{"compound": "MnCr2Se4", "space_group": "C2/m", "method": "r²SCAN", "elastic tensor component C11 [GPa]": 92.6, "elastic tensor component C12 [GPa]": 31.6, "elastic tensor component C13 [GPa]": 39.7, "elastic tensor component C22 [GPa]": 132, "elastic tensor component C23 [GPa]": 44.4, "elastic tensor component C33 [GPa]": 111}
{"compound": "ordered Hf1.5Zr1.5In", "space_group": "Pmmm", "method": "r²SCAN", "elastic tensor component C11 [GPa]": 157, "elastic tensor component C12 [GPa]": 80.9, "elastic tensor component C13 [GPa]": 78.3, "elastic tensor component C22 [GPa]": 157, "elastic tensor component C23 [GPa]": 76.5, "elastic tensor component C33 [GPa]": 156}
{"compound": "CrRu5", "space_group": "Cm", "method": "r²SCAN", "elastic tensor component C11 [GPa]": 529, "elastic tensor component C12 [GPa]": 151, "elastic tensor component C13 [GPa]": 164, "elastic tensor component C22 [GPa]": 525, "elastic tensor component C23 [GPa]": 168, "elastic tensor component C33 [GPa]": 510}
{"compound": "Ta5Pd", "space_group": "Cmmm", "method": "r²SCAN", "elastic tensor component C11 [GPa]": 265, "elastic tensor component C12 [GPa]": 151, "elastic tensor component C13 [GPa]": 183, "elastic tensor component C22 [GPa]": 324, "elastic tensor component C23 [GPa]": 169, "elastic tensor component C33 [GPa]": 282}
{"compound": "ScPSe2S2", "space_group": "P-1", "method": "r²SCAN+rVV10", "elastic tensor component C24 [GPa]": -2.2, "elastic tensor component C25 [GPa]": 0.9, "elastic tensor component C26 [GPa]": 1.2, "elastic tensor component C34 [GPa]": 2.3, "elastic tensor component C35 [GPa]": -0.4, "elastic tensor component C36 [GPa]": 2.5}
{"compound": "Ca3Ni2Al7", "space_group": "R-3m", "method": "r²SCAN", "elastic tensor component C11 [GPa]": 136, "elastic tensor component C12 [GPa]": 37.2, "elastic tensor component C13 [GPa]": 42.0, "elastic tensor component C33 [GPa]": 159, "elastic tensor component C44 [GPa]": 56.0, "elastic tensor component C14 [GPa]": -3.0}
{"compound": "CaMg8Rh4", "space_group": "I4/mmm", "method": "r²SCAN", "elastic tensor component C11 [GPa]": 148, "elastic tensor component C12 [GPa]": 38.9, "elastic tensor component C13 [GPa]": 43.0, "elastic tensor component C33 [GPa]": 158, "elastic tensor component C44 [GPa]": 22.5, "elastic tensor component C66 [GPa]": 25.6}
{"compound": "SrLaCuAlO5", "space_group": "Pbcm", "method": "r²SCAN", "remark": "elastically unstable", "elastic tensor component C11 [GPa]": 134, "elastic tensor component C12 [GPa]": 68.3, "elastic tensor component C13 [GPa]": 57.0, "elastic tensor component C22 [GPa]": 251, "elastic tensor component C23 [GPa]": 80.4, "elastic tensor component C33 [GPa]": 234}
{"compound": "LaYSb2", "space_group": "R-3m", "method": "r²SCAN+rVV10", "elastic tensor component C11 [GPa]": 107, "elastic tensor component C12 [GPa]": 31.3, "elastic tensor component C13 [GPa]": 45.2, "elastic tensor component C33 [GPa]": 93.2, "elastic tensor component C44 [GPa]": 51.5, "elastic tensor component C14 [GPa]": 19.8}
{"compound": "beta-Sr2SiO4", "space_group": "P21/c", "method": "r²SCAN", "elastic tensor component C46 [GPa]": -4.7}
{"compound": "ordered W0.25Mo0.75B", "space_group": "Amm2", "method": "r²SCAN", "elastic tensor component C11 [GPa]": 584, "elastic tensor component C12 [GPa]": 195, "elastic tensor component C13 [GPa]": 223, "elastic tensor component C22 [GPa]": 565, "elastic tensor component C23 [GPa]": 228, "elastic tensor component C33 [GPa]": 555}
{"compound": "AuCrF6", "space_group": "R-3", "method": "r²SCAN+U", "elastic tensor component C11 [GPa]": 76.3, "elastic tensor component C12 [GPa]": 15.0, "elastic tensor component C13 [GPa]": 41.9, "elastic tensor component C33 [GPa]": 90.3, "elastic tensor component C44 [GPa]": 50.8, "elastic tensor component C14 [GPa]": -23.7}
{"compound": "LaGa2", "space_group": "I41/amd", "method": "r²SCAN", "elastic tensor component C11 [GPa]": 120, "elastic tensor component C12 [GPa]": 54.0, "elastic tensor component C13 [GPa]": 36.9, "elastic tensor component C33 [GPa]": 170, "elastic tensor component C44 [GPa]": 58.6, "elastic tensor component C66 [GPa]": 60.1}
{"compound": "Ta4PtSi", "space_group": "P4/mcc", "method": "r²SCAN", "elastic tensor component C11 [GPa]": 332, "elastic tensor component C12 [GPa]": 208, "elastic tensor component C13 [GPa]": 144, "elastic tensor component C33 [GPa]": 445, "elastic tensor component C44 [GPa]": 108, "elastic tensor component C66 [GPa]": 114}
{"compound": "PbTi3O7", "space_group": "P21/m", "method": "r²SCAN", "elastic tensor component C11 [GPa]": 234, "elastic tensor component C12 [GPa]": 114, "elastic tensor component C13 [GPa]": 81.5, "elastic tensor component C22 [GPa]": 316, "elastic tensor component C23 [GPa]": 114, "elastic tensor component C33 [GPa]": 219}
{"compound": "Y3PdO", "space_group": "Cmcm", "method": "r²SCAN", "elastic tensor component C11 [GPa]": 152, "elastic tensor component C12 [GPa]": 60.6, "elastic tensor component C13 [GPa]": 74.1, "elastic tensor component C22 [GPa]": 141, "elastic tensor component C23 [GPa]": 70.6, "elastic tensor component C33 [GPa]": 111}
{"compound": "BaCo3V2O8(OH)2", "space_group": "R-3m", "method": "r²SCAN+U", "elastic tensor component C11 [GPa]": 146, "elastic tensor component C12 [GPa]": 65.3, "elastic tensor component C13 [GPa]": 65.3, "elastic tensor component C33 [GPa]": 192, "elastic tensor component C44 [GPa]": 28.7, "elastic tensor component C14 [GPa]": 1.3}
{"compound": "Mg2VO3", "space_group": "Immm", "method": "r²SCAN+U", "elastic tensor component C44 [GPa]": 116, "elastic tensor component C55 [GPa]": 139, "elastic tensor component C66 [GPa]": 120}
{"compound": "Mg3Si2As4", "space_group": "C2/c", "method": "r²SCAN", "elastic tensor component C44 [GPa]": 41.7, "elastic tensor component C55 [GPa]": 43.7, "elastic tensor component C66 [GPa]": 17.4, "elastic tensor component C15 [GPa]": 6.8, "elastic tensor component C25 [GPa]": -3.8, "elastic tensor component C35 [GPa]": -2.6}
{"compound": "K2Sc2ZrS6", "space_group": "C2/m", "method": "r²SCAN+rVV10", "elastic tensor component C44 [GPa]": 22.3, "elastic tensor component C55 [GPa]": 21.3, "elastic tensor component C66 [GPa]": 39.4, "elastic tensor component C15 [GPa]": -8.1, "elastic tensor component C25 [GPa]": 8.7, "elastic tensor component C35 [GPa]": -0.1}
{"compound": "BaSbO(BO3)", "space_group": "Pnma", "method": "r²SCAN", "elastic tensor component C11 [GPa]": 71.3, "elastic tensor component C12 [GPa]": 17.7, "elastic tensor component C13 [GPa]": 36.8, "elastic tensor component C22 [GPa]": 197, "elastic tensor component C23 [GPa]": 23.7, "elastic tensor component C33 [GPa]": 88.4}
{"compound": "Y4PtS2", "space_group": "Cmcm", "method": "r²SCAN", "elastic tensor component C44 [GPa]": 36.9, "elastic tensor component C55 [GPa]": 46.0, "elastic tensor component C66 [GPa]": 59.9}
{"compound": "PbTiO3", "space_group": "P21/m", "method": "r²SCAN+rVV10", "elastic tensor component C11 [GPa]": 184, "elastic tensor component C12 [GPa]": 64.5, "elastic tensor component C13 [GPa]": 38.1, "elastic tensor component C22 [GPa]": 265, "elastic tensor component C23 [GPa]": 22.3, "elastic tensor component C33 [GPa]": 42.4}
{"compound": "Ag2CuSnSe3S", "space_group": "Cm", "method": "r²SCAN+rVV10", "elastic tensor component C44 [GPa]": 19.8, "elastic tensor component C55 [GPa]": 21.2, "elastic tensor component C66 [GPa]": 6.8, "elastic tensor component C15 [GPa]": -0.2, "elastic tensor component C25 [GPa]": -0.2, "elastic tensor component C35 [GPa]": -0.8}
{"compound": "NbVAl2", "space_group": "P4/mmm", "method": "r²SCAN", "elastic tensor component C11 [GPa]": 176, "elastic tensor component C12 [GPa]": 157, "elastic tensor component C13 [GPa]": 91.9, "elastic tensor component C33 [GPa]": 257, "elastic tensor component C44 [GPa]": 123, "elastic tensor component C66 [GPa]": 139}
{"compound": "Ba2Co2ClF7", "space_group": "P21/m", "method": "r²SCAN+U", "elastic tensor component C11 [GPa]": 88.5, "elastic tensor component C12 [GPa]": 44.0, "elastic tensor component C13 [GPa]": 38.0, "elastic tensor component C22 [GPa]": 118, "elastic tensor component C23 [GPa]": 50.7, "elastic tensor component C33 [GPa]": 112}
{"compound": "BaIn2GaSn", "space_group": "Imm2", "method": "r²SCAN", "elastic tensor component C11 [GPa]": 57.9, "elastic tensor component C12 [GPa]": 45.6, "elastic tensor component C13 [GPa]": 22.2, "elastic tensor component C22 [GPa]": 49.8, "elastic tensor component C23 [GPa]": 32.4, "elastic tensor component C33 [GPa]": 72.6}
{"compound": "Y3Mg2RuIr2Zn", "space_group": "Amm2", "method": "r²SCAN", "elastic tensor component C44 [GPa]": 41.4, "elastic tensor component C55 [GPa]": 58.0, "elastic tensor component C66 [GPa]": 52.4}
{"compound": "HfCoSi3", "space_group": "Cmmm", "method": "r²SCAN", "elastic tensor component C44 [GPa]": 90.1, "elastic tensor component C55 [GPa]": 90.5, "elastic tensor component C66 [GPa]": 106}
{"compound": "ordered Ga0.7Al0.3", "space_group": "C2/m", "method": "r²SCAN", "elastic tensor component C46 [GPa]": 6.7}
{"compound": "Na4PbO4", "space_group": "P-1", "method": "r²SCAN", "elastic tensor component C24 [GPa]": -0.3, "elastic tensor component C25 [GPa]": 2.3, "elastic tensor component C26 [GPa]": -2.8, "elastic tensor component C34 [GPa]": -4.4, "elastic tensor component C35 [GPa]": 1.2, "elastic tensor component C36 [GPa]": 2.7}
{"compound": "Y2PtCu", "space_group": "Pmc21", "method": "r²SCAN", "elastic tensor component C11 [GPa]": 131, "elastic tensor component C12 [GPa]": 81.7, "elastic tensor component C13 [GPa]": 74.1, "elastic tensor component C22 [GPa]": 129, "elastic tensor component C23 [GPa]": 68.5, "elastic tensor component C33 [GPa]": 120}